{"compound": "triclinic CaMn4O8", "space_group": "#2", "method": "r2SCAN+U", "formation energy per atom [eV/atom]": -2.15}
{"compound": "LiCrSiO4", "space_group": "Imma", "method": "r2SCAN+U", "formation energy per atom [eV/atom]": -2.67}
{"compound": "BaLuFe3O7", "space_group": "P312", "method": "r²SCAN", "formation energy per atom [eV/atom]": -2.41}
{"compound": "trigonal SbTe", "space_group": "#164", "method": "r2SCAN+D4", "formation energy per atom [eV/atom]": -0.10}
{"compound": "monoclinic Se3I2Br2", "space_group": "#12", "method": "r2SCAN+rVV10", "formation energy per atom [eV/atom]": 0.00}
{"compound": "orthorhombic ThCl2F2", "space_group": "#62", "method": "r2SCAN+rVV10", "formation energy per atom [eV/atom]": -3.52}
{"compound": "YMnCu", "space_group": "C2/m", "method": "r²SCAN", "formation energy per atom [eV/atom]": -0.12}
{"compound": "cubic Tl2MnVCl6", "space_group": "#225", "method": "GGA-PBE", "formation energy per atom [eV/atom]": -1.09}